DFT results

r2SCAN meta-GGA run on Bi2LaO4I [P4/mmm], for T = 300 K finished: frequency at which the normalised accumulated lattice thermal conductivity reaches 50% = 63 1/cm, frequency at which the normalised accumulated lattice thermal conductivity reaches 90% = 244 1/cm
r²SCAN+rVV10 run on Ga5P3Te3 [Pmm2], at 600 K finished: frequency at which the normalised accumulated lattice thermal conductivity reaches 50% = 55 1/cm, frequency at which the normalised accumulated lattice thermal conductivity reaches 90% = 113 1/cm
r²SCAN+U run on Sr6YCrB6O18 [R-3], for T = 600 K finished: frequency at which the normalised accumulated lattice thermal conductivity reaches 50% = 55 1/cm, frequency at which the normalised accumulated lattice thermal conductivity reaches 90% = 157 1/cm
r²SCAN+rVV10 run on Rb2Ba6Sb5HO [I4/mcm], at 300 K finished: frequency at which the normalised accumulated lattice thermal conductivity reaches 50% = 30 1/cm, frequency at which the normalised accumulated lattice thermal conductivity reaches 90% = 77 1/cm